formula & symmetry & system & functional & remark & energy of formation [eV] \\
\hline
L11 NiCu & R-3m & neutral Cu vacancy, 32-atom cell, Cu-rich & PBEsol & - & 1.49 \\
CaScPt$_{4}$ & F$\bar{4}$3m, cubic & neutral Sc$_{Ca}$, 24-atom host supercell, chemical potentials taken from the elemental phases & r2SCAN & - & -0.45 \\
In$_{2}$GaAlO$_{6}$ & P$\bar{6}$m2, hexagonal & neutral V$_{In}$, 30-atom host supercell, chemical potentials taken from the elemental phases & SevenNet-0 (machine-learned potential) & - & 7.75 \\
TiW & Pm$\bar{3}$m, cubic & neutral W$_{Ti}$, Ti-rich limit, 32-atom supercell & PBEsol & - & -0.74 \\
Cd$_{3}$Se$_{2}$Te & P3m1, trigonal & neutral V$_{Cd}$ (site 6 of 6), 36-atom host supercell, chemical potentials taken from the elemental phases & PBEsol & - & 3.09 \\
GeSi$_{5}$N$_{8}$ & I$\bar{4}$, tetragonal & neutral V$_{Si}$ (site 2 of 2), 28-atom host supercell, chemical potentials taken from the elemental phases & SevenNet-0 (machine-learned potential) & - & 10.29 \\
GeBiSb$_{3}$Te$_{7}$ & P3m1, trigonal & neutral Bi$_{Te}$ (site 6 of 7), 36-atom host supercell, chemical potentials taken from the elemental phases & LDA & doubtful: it includes the strain energy of another functional's geometry & 1.09 \\
Mo$_{4}$SSe$_{5}$Te$_{2}$ & Pm, monoclinic & neutral Se$_{Te}$ (site 2 of 2), 24-atom host supercell, chemical potentials taken from the elemental phases & LDA & doubtful: it includes the strain energy of another functional's geometry & -0.73 \\
Sn$_{4}$S$_{5}$Se$_{3}$ & Cm, monoclinic & neutral V$_{Se}$ (site 2 of 2), 24-atom host supercell, chemical potentials taken from the elemental phases & PBEsol & - & 1.38 \\
Sc$_{3}$InN$_{4}$ & R$\bar{3}$m, rhombohedral & neutral V$_{N}$ (next to 6 Sc), 32-atom host supercell, chemical potentials taken from the elemental phases & RPBE & doubtful: it includes the strain energy of another functional's geometry & 3.40 \\
MgZnO$_{2}$ & P$\bar{4}$m2, tetragonal & neutral V$_{O}$, 32-atom host supercell, chemical potentials taken from the elemental phases & revPBE & doubtful: it includes the strain energy of another functional's geometry & 4.33 \\
bismuth(III) telluride & R$\bar{3}$m, rhombohedral & neutral Bi$_{Te}$ (6-fold site), Te-rich limit, 35-atom supercell & SevenNet-0+D3(BJ) (machine-learned potential) & - & 1.37 \\
Li$_{2}$PtSb & F$\bar{4}$3m, cubic & neutral V$_{Pt}$, 32-atom host supercell, chemical potentials taken from the elemental phases & PBE & - & 1.53 \\
InGa$_{2}$AlO$_{6}$ & R3, rhombohedral & neutral V$_{Al}$, 40-atom host supercell, chemical potentials taken from the elemental phases & PBE & doubtful: it includes the strain energy of another functional's geometry & 12.04 \\
SnPt$_{2}$Se$_{6}$ & R$\bar{3}$, rhombohedral & neutral Pt$_{Se}$, 36-atom host supercell, chemical potentials taken from the elemental phases & PET-MAD-S 1.6 (machine-learned potential) & doubtful: it includes the strain energy of another functional's geometry & 1.16 \\
B-type scandium(III) oxide & C2/m, monoclinic & neutral V$_{Sc}$ (site 1 of 3), O-rich limit, 30-atom supercell & PBE & - & 3.95 \\
In3SbBi2 & P3m1 & neutral Bi vacancy (site 1 of 2), 24-atom cell, from the pure elements & PW91 & doubtful: it includes the strain energy of another functional's geometry & 1.10 \\
ZrCl3 & P63/mcm & neutral N interstitial, 24-atom cell, Cl-rich & PBE+D3(BJ) & - & 1.44 \\
CoC$_{2}$N$_{2}$S$_{2}$ & C2/m, monoclinic & neutral C$_{Co}$, 28-atom host supercell, chemical potentials taken from the elemental phases & LDA & doubtful: it includes the strain energy of another functional's geometry & 4.84 \\
HfTiN$_{2}$ & P2/m, monoclinic & neutral V$_{Ti}$ (site 2 of 2), 24-atom host supercell, chemical potentials taken from the elemental phases & PET-MAD-S 1.6 (machine-learned potential) & - & 2.36 \\
InGaSe$_{2}$ & R3m, rhombohedral & neutral H$_{i}$, 28-atom host supercell, chemical potentials taken from the elemental phases & PBE+D3(BJ) & - & 1.42 \\
LiCu3O2 & R-3m & neutral Li vacancy, 24-atom cell, from the pure elements & vdW-DF-cx & - & 2.81 \\
WMoTe$_{4}$ & P$\bar{3}$m1, trigonal & neutral W$_{i}$, 36-atom host supercell, chemical potentials taken from the elemental phases & vdW-DF-C09 & doubtful: it includes the strain energy of another functional's geometry & 3.03 \\
diamond (carbon) & - & neutral F$_{i}$, 54-atom host supercell, chemical potentials taken from the elemental phases & r2SCAN & - & 12.81 \\
LaTh$_{3}$Zn$_{2}$ & Fmm2, orthorhombic & neutral V$_{La}$, 24-atom host supercell, chemical potentials taken from the elemental phases & r2SCAN & - & 2.48 \\
MgZn$_{2}$O$_{3}$ & Cm, monoclinic & neutral Zn$_{Mg}$ (site 2 of 2), 36-atom host supercell, chemical potentials taken from the elemental phases & PBEsol & doubtful: it includes the strain energy of another functional's geometry & 2.45 \\
AlBN2 & Cm & neutral N vacancy (site 3 of 4), under -0.5% of biaxial strain in the (001) plane (on the ordered crystal's own axes), 32-atom cell, from the pure elements & RPBE & doubtful: it includes the strain energy of another functional's geometry & 5.18 \\
MgNiO$_{2}$ & R$\bar{3}$m, rhombohedral & neutral V$_{Mg}$, 28-atom host supercell, chemical potentials taken from the elemental phases & PBE & - & 4.69 \\
Ge$_{4}$Si & P$\bar{1}$, triclinic & neutral Si$_{Ge}$ (site 4 of 4), Ge-rich limit, 30-atom supercell & PET-OMAD-S (machine-learned potential) & - & -0.01 \\
marcasite-type iron diphosphide & - & neutral V$_{P}$, P-rich limit, 24-atom supercell & LDA & doubtful: it includes the strain energy of another functional's geometry & 3.81 \\
GaAlN$_{2}$ & P3m1, trigonal & neutral N$_{i}$, 48-atom host supercell, chemical potentials taken from the elemental phases & AM05 & doubtful: it includes the strain energy of another functional's geometry & 4.58 \\
MoSi$_{3}$C$_{4}$ & P3m1, trigonal & neutral V$_{C}$ (site 3 of 4), 32-atom host supercell, chemical potentials taken from the elemental phases & LAK & doubtful: it includes the strain energy of another functional's geometry & 1.93 \\